Computed values

| Crystal | System | Functional | Remark | Segregation energy from a substitutional site in bulk Mo (negative if bound) [eV] |
|---|---|---|---|---|
| Pt solute atom at the [11̄0]-axis Σ3 symmetric tilt CSL boundary on the (111) plane of bcc Mo | Mo substitutional site, 1.9 Å off the boundary plane, 1 solute/0.69 nm² | r2SCAN | this method missed its lab check | -0.70 |